Calculated properties

Pt2AuZn6 in C2/m, monoclinic | r²SCAN | colour CIELAB (L*) 83 | colour CIELAB (a*) -1 | colour CIELAB (b*) 5 | colour CIELAB (C*) 5
CoNb3Te6 in P6322, hexagonal | r²SCAN | net moment 0.00 μB per atom
MgIrP in Pnma, orthorhombic | r²SCAN | absorption of a small sphere in water (400 to 700 nm) 14 μm²/μm³ | absorption of a small sphere in water (700 to 1350 nm) 5.5 μm²/μm³
δ′-LiAl3 in Pm-3m | r²SCAN | field gradient Vzz (Li) 0.00 ×10²¹ V/m² | field gradient Vzz (Al) -0.36 ×10²¹ V/m² | field gradient's asymmetry (Al) 0.00 | quadrupole coupling size (Al) 1.26 MHz | highest NQR line (Al) 0.378 MHz